DFT results

## H adatom on Rh(111) precovered with 4.0 CHC per nm², A = 1.01 nm²
r2SCAN+rVV10//rev-vdW-DF2 results
remark: the same calculation in rev-vdW-DF2 missed its lab check on clean surfaces; the surface itself rearranges; the slab's lower magnetic state isn't used
E_form (ref. H2(g)): -0.63 eV
shift in adsorption energy vs. the clean surface (positive if weaker): 0.00 eV

## Al(CH2CHCH2) adsorbed on CoAl(110) exposing both Al and Co atoms
rev-vdW-DF2 results
remark: this method missed its lab check
formation energy relative to Al(s), CH4(g) and H2(g): 1.24 eV

## CH3N(C)CH2CCH2/Ni(111) adsorption system
optB88-vdW//rev-vdW-DF2 results
remark: the same calculation in rev-vdW-DF2 missed its lab check
ΔE_form with CH4, NH3 and H2 gases as the energy reference: 5.08 eV

## adsorbed C atom on O-precovered Ir(211), O precoverage 3.7 × 10¹⁴ cm⁻², A = 1.09 nm²
r2SCAN+rVV10//rev-vdW-DF2 results
remark: the same calculation in rev-vdW-DF2 missed its lab check on clean surfaces
reaction energy of formation from gaseous CH4 and gaseous H2: 1.85 eV
shift in adsorption energy vs. the clean surface (positive if weaker): 0.57 eV

## amorphous indium gallium oxide (In:Ga = 1:2 in atomic ratio) with interstitial oxygen, site forming a peroxide in charge state 0, one O bonded to Ga (1.83 Å) and In (2.26 Å), the other to two In (2.14 and 2.45 Å), Fermi level at the CBM, relative to ½O2
r2SCAN results
remark: a learned potential made the glass; not checked against measurements, and a related check on crystals missed; one site in one model
formation energy in charge state 0: 0.88 eV

## F_O in a-Ga2O3, at an O site with original Ga–O bond lengths of 1.83, 1.90 and 1.93 Å, E_F at the CBM, referenced to ½F2 and ½O2
HSE06 results
remark: a learned potential made the glass; not checked against measurements; one site in one model
formation energy in charge state +1: 0.60 eV

## TiCp adsorbed on Si-terminated C54-TiSi2(111)
r2SCAN+rVV10//rev-vdW-DF2 results
remark: the same calculation in rev-vdW-DF2 missed its lab check
formation energy relative to Ti(s), CH4(g) and H2(g): 3.68 eV

## an interstitial N2 molecule in amorphous In-Ga-Zn oxide (In:Ga:Zn = 1:4:1), at a site beside a void where it rests at charge 0 as an N2 molecule, with N bonded to no metal, and N bonded to no metal, Fermi level at the conduction band minimum, against N2 gas
HSE06 (relaxed in HSE06) results
remark: a learned potential made the glass; not checked against measurements; without dispersion; one site in one model
formation energy in charge state 0: 1.08 eV

## CH3C(C)CH/Ru(0001) adsorption system
RPBE//rev-vdW-DF2 results
remark: the same calculation in rev-vdW-DF2 missed its lab check
reaction energy of formation from gaseous CH4 and gaseous H2: 4.30 eV

## oxygen interstitial defect in amorphous In-Ga-Zn oxide of metal composition In:Ga:Zn = 4:2:3, site forming a peroxide in charge state 0, one O bonded to Ga (1.92 Å) and Zn (2.08 Å), the other to two Zn (1.94 and 1.99 Å), Fermi level at the CBM, relative to ½O2
HSE06 results
remark: a learned potential made the glass; not checked against measurements, and a related check on crystals missed; a single hole may be bound too weakly; one site in one model
formation energy in charge state -1: 0.68 eV

## F_O in a-InGaZnO4, O site originally coordinated by two Ga (1.84, 1.88 Å) and one Zn (2.03 Å), Fermi level at the CBM, referenced to ½F2 and ½O2
HSE06 (relaxed in HSE06) results
remark: a learned potential made the glass; not checked against measurements; one site in one model; includes a lasting rearrangement of the glass
formation energy in charge state -1: 1.66 eV

## CCC/Mo(111) adsorption system
optB88-vdW//rev-vdW-DF2 results
remark: the same calculation in rev-vdW-DF2 missed its lab check; some starts fell apart, so it may be short-lived
reaction energy of formation from gaseous CH4 and gaseous H2: 3.87 eV